First-principles data

* amorphous Si$_3$N$_4$ surface with 4.3 NH$_2$ nm⁻² and 4.3 NH nm⁻², full inhibitor layer of acetic acid (bound by AcOH + NH2* → C2H3O2* + NH3), 1.16 nm² cell, 4.3 molecules per nm²: ωB97M-V//r2SCAN+rVV10 (remark: r2SCAN+rVV10 missed its lab check on layers' densities and losses; one patch of a glass that a learned potential made; the slab has a lower form) mean reaction energy per molecule -0.59 eV, reaction energy of putting back the most weakly held molecule -0.50 eV
* bare (110) face of tungsten, full inhibitor layer of N,N-dimethylaniline (bound by PhNMe2 → C8H10N* + ½ H2), 1.48 nm² cell, 2.0 molecules per nm²: r2SCAN+rVV10 (remark: this method missed its lab check on layers' densities and losses) mean reaction energy per molecule -3.14 eV, reaction energy of putting back the most weakly held molecule -2.62 eV
* OH-terminated amorphous Al$_2$O$_3$ (7.2 OH nm⁻²), full inhibitor layer of (dimethylamino)dimethyl(octyl)silane (bound by SiMe2(nOct)(NMe2) + H* → SiC10H23* + C2H7N), 1.11 nm² cell, 2.7 molecules per nm²: ωB97M-V//r2SCAN+rVV10 (remark: r2SCAN+rVV10 missed its lab check on layers' densities and losses; one patch of a glass that a learned potential made; the slab has a lower form) mean reaction energy per molecule -1.49 eV, reaction energy of putting back the most weakly held molecule -1.47 eV
* bare Cu(111), full inhibitor layer of octylphosphonic acid (bound by OctPO3H2 → PC8H18O3* + ½ H2), 1.48 nm² cell, 5.4 molecules per nm²: RPBE//r2SCAN+rVV10 (remark: r2SCAN+rVV10 missed its lab check on layers' densities and losses) mean reaction energy per molecule 0.99 eV, reaction energy of putting back the most weakly held molecule 3.51 eV
* adsorbate-free amorphous HfO$_2$, full inhibitor layer of aniline (bound by aniline → C6H6N* + H*), 1.19 nm² cell, 1.7 molecules per nm²: HSE06-D3(BJ)//r2SCAN+rVV10 (remark: r2SCAN+rVV10 missed its lab check on layers' densities and losses; one patch of a glass that a learned potential made) mean reaction energy per molecule -2.21 eV, reaction energy of putting back the most weakly held molecule -2.48 eV
* bare Mo(110), full inhibitor layer of 1,3-dimethylimidazol-2-ylidene (bound by IMe → C5H7N2* + ½ H2), 1.54 nm² cell, 2.6 molecules per nm²: rev-vdW-DF2//r2SCAN+rVV10 (remark: r2SCAN+rVV10 missed its lab check on layers' densities and losses) mean reaction energy per molecule -2.56 eV, reaction energy of putting back the most weakly held molecule -1.83 eV
* bare Ru(0001), full inhibitor layer of aniline (bound by aniline → C6H6N* + ½ H2), 1.57 nm² cell, 1.9 molecules per nm²: RPBE//r2SCAN+rVV10 (remark: r2SCAN+rVV10 missed its lab check on layers' densities and losses) mean reaction energy per molecule -0.24 eV, reaction energy of putting back the most weakly held molecule 0.10 eV